rhombohedral ordered Mg₀.₂₅Cd₀.₅Zn₀.₂₅Te [R3m], substitutional P on the Te site (next to 1 Cd and 3 Zn), 1 out of 16 / DFT-r2SCAN / energy of substitution: 1.8 eV
triclinic Cd₂ZnTe₃ [P1], substitutional Se on the Te site (site 6 of 6), 1 out of 12 / PET-OMat-S (machine-learned potential) / energy of substitution: -0.3 eV
Cu2ZnSiS4 [Pc], Pb substituting for Cu (site 2 of 2), 1 in 8 / DFT-HSE06 / energy of substitution: 2.9 eV
orthorhombic Au₄InSn₂ [Pbam], substitutional Hg on the In site, 1 out of 4 / DFT-r2SCAN / energy of substitution: 0.6 eV
hexagonal Nb₃Te₄ [P6₃/m], substitutional Sn on the Nb site, 1 out of 12 / rev-vdW-DF2 (remark: doubtful: it includes the strain energy of another functional's geometry) / energy of substitution: 2.1 eV
Nb3Au [Pm-3n], W substituting for Nb, 1 in 24 / DFT-HSE06 (remark: doubtful: the cells may differ in a second way, such as a distortion that only some of them made, so their differences needn't come from the stated change) / energy of substitution: 0.7 eV
hexagonal Mg₃N₂ (magnesium nitride) [P6₃/mmc], substitutional S on the N site (5-fold site), 1 out of 28 / rev-vdW-DF2 (remark: doubtful: it includes the strain energy of another functional's geometry) / energy of substitution: 1.2 eV
orthorhombic Ga₂AlN₂As [Imm2], substitutional In on the Al site, 1 out of 5 / DFT-r2SCAN / energy of substitution: 1.7 eV